DFT results

Cr2OTeI2 (Pmm2) by LDA+U => near-Fermi-level density of states (DOS, window half-width ≈ 0.2 eV) 0.393 states/eV per atom, near-EF spin polarization 62.34 %, maximum local spin moment 3.542 μB
PdNi3Si4 (Pm), uniaxial [001] strain of +1.2% by DFT (PBEsol) => near-Fermi-level density of states (DOS, window half-width ≈ 0.2 eV) 0.273 states/eV per atom, total energy per atom referenced to zero strain 0.954 meV per atom, applied uniaxial stress (σ > 0 for tension) 1.910 GPa
BaMoO2S (P4/mmm), with the lattice vectors of SrMoO2S by DFT (PBE) => near-Fermi-level density of states (DOS, window half-width ≈ 0.2 eV) 0.477 states/eV per atom
KCu4S3 (P4/mmm) by DFT (PBEsol) => near-Fermi-level density of states (DOS, window half-width ≈ 0.2 eV) 0.428 states/eV per atom
Fe2SiP (Pmc21), spin-paired calculation by DFT (PBE) => near-Fermi-level density of states (DOS, window half-width ≈ 0.2 eV) 0.741 states/eV per atom, ΔE relative to the FM-initialized calculation 3.15 meV per Fe atom
ZrTiSi2 (P21/m), +3% biaxial strain in the (100) plane by WC => near-Fermi-level density of states (DOS, window half-width ≈ 0.2 eV) 0.297 states/eV per atom
Pt2Ni2GeSi3 (Pm), under biaxial strain of +2% in the (100) plane by DFT (PBE) => near-Fermi-level density of states (DOS, window half-width ≈ 0.2 eV) 0.293 states/eV per atom, total energy per atom referenced to zero strain 8.006 meV per atom, mean in-plane normal stress in the tension-positive convention 4.383 GPa
Ni2LiAg3H4 (Amm2) by DFT (PBE) => near-Fermi-level density of states (DOS, window half-width ≈ 0.2 eV) 0.246 states/eV per atom
simple cubic silicon, under biaxial strain of +2% in the (111) plane by r²SCAN+D3(BJ) => near-Fermi-level density of states (DOS, window half-width ≈ 0.2 eV) 0.416 states/eV per atom, mean Fermi velocity ⟨vF⟩ 13.11 10⁵ m/s, total energy per atom referenced to zero strain 5.875 meV per atom, mean in-plane normal stress in the tension-positive convention 2.981 GPa
GaAlNAs (P3m1) by rev-vdW-DF2 => near-Fermi-level density of states (DOS, window half-width ≈ 0.2 eV) 0.145 states/eV per atom
rutile NbO2 (P42/mnm), at 2 GPa by DFT (PBEsol) => near-Fermi-level density of states (DOS, window half-width ≈ 0.2 eV) 0.490 states/eV per atom
Sb4Se2STe3 (Cm), under biaxial strain of +4.5% in the (010) plane by rSCAN (remark: doubtful: the average over energy may be far from the value at the Fermi level itself, and can even change the other way) => near-Fermi-level density of states (DOS, window half-width ≈ 0.2 eV) 0.130 states/eV per atom
Pt3Cd (Pm-3m), with the lattice vectors of Pt3Zn by DFT (r2SCAN) => near-Fermi-level density of states (DOS, window half-width ≈ 0.2 eV) 0.850 states/eV per atom
Zr2Nb3C2N3 (R3m), P = 3 GPa by vdW-DF2 => near-Fermi-level density of states (DOS, window half-width ≈ 0.2 eV) 0.375 states/eV per atom
TiBi2AlO6 (R-3) by DFT (PBEsol) => near-Fermi-level density of states (DOS, window half-width ≈ 0.2 eV) 0.319 states/eV per atom
PbSi3C3Sn (P3m1), under biaxial strain of +1.6% in the (0001) plane by optB88-vdW (remark: doubtful: the k-mesh, or the interpolation on it, may be too coarse) => near-Fermi-level density of states (DOS, window half-width ≈ 0.2 eV) 0.220 states/eV per atom
HgAsSe2 (R-3m), with the lattice vectors of HgSbSe2 by WC => near-Fermi-level density of states (DOS, window half-width ≈ 0.2 eV) 0.476 states/eV per atom, mean Fermi velocity ⟨vF⟩ 7.210 10⁵ m/s
Fe2MnPt3Ni2 (Pmmm) by DFT (PBE) (remark: not the ground state) => near-Fermi-level density of states (DOS, window half-width ≈ 0.2 eV) 0.815 states/eV per atom, near-EF spin polarization -35.81 %, maximum local spin moment 3.270 μB
InBi (indium bismuthide) (Immm), uniaxial [100] strain of -1% by DFT (PBEsol) => near-Fermi-level density of states (DOS, window half-width ≈ 0.2 eV) 0.448 states/eV per atom, mean Fermi velocity ⟨vF⟩ 11.65 10⁵ m/s, applied uniaxial stress (σ > 0 for tension) -1.050 GPa
Ni2GeSi (Pmc21), under biaxial strain of +3% in the (001) plane by DFT (PBEsol) => near-Fermi-level density of states (DOS, window half-width ≈ 0.2 eV) 0.325 states/eV per atom
Ga5PSb4 (P4/mmm), P = 6 GPa by DFT (PBEsol) (remark: doubtful) => near-Fermi-level density of states (DOS, window half-width ≈ 0.2 eV) 0.431 states/eV per atom
IrRuCl6, sheet, +1% uniaxial strain along a shortest lattice vector by PW91 => near-Fermi-level density of states (DOS, window half-width ≈ 0.2 eV) 0.867 states/eV per atom, near-EF spin polarization -93.08 %, maximum local spin moment 0.682 μB
MoCrC2 (P-3m1), on the lattice of MoVC2 by DFT (PBE) => near-Fermi-level density of states (DOS, window half-width ≈ 0.2 eV) 0.512 states/eV per atom, mean Fermi velocity ⟨vF⟩ 2.704 10⁵ m/s
W3Mo2 (C2/m) by DFT (PBE) => near-Fermi-level density of states (DOS, window half-width ≈ 0.2 eV) 0.533 states/eV per atom